DFT results

Task: estimate the WC result for a (11-20)-oriented Ga5PAs4 surface (space group R3m, no. 160) (4.0 Å thick film).
Answer: E_vac − E_CBM 3.55 eV

Q: What does rSCAN give for InGaAl2N4 (indium gallium aluminum nitride) (space group Pm, no. 6)?
A: The theoretical largest energy gap near the Fermi level is 1.982 eV and the theoretical occupied-unoccupied gap is 1.982 eV.

Q: What does DFT-PBE give for Ti3Co2Si3 (titanium cobalt silicide) (space group Cmcm, no. 63)?
A: The enthalpy of formation is -0.77 eV/atom.

Task: estimate the DFT (LDA) result for Cl substituting for O in rock-salt SrO (space group Fm-3m) (1 in 16) (remark: doubtful: the moment doesn't fit the electron count, so bands are partly filled on this k-mesh).
Answer: M_tot per cell 0.760 Bohr magnetons and largest local spin magnetic moment μ_spin 0.013 Bohr magnetons